Simulation summary

Formula, Space group, System, Method, Density of states within about 0.4 eV of the Fermi level [states/eV per atom], Spin polarisation near the Fermi level [%], Largest spin moment on one atom [μB]
orthorhombic MoCoPt2, Pmm2, spin-parallel state, PBEsol, 0.991, -22.20, 1.698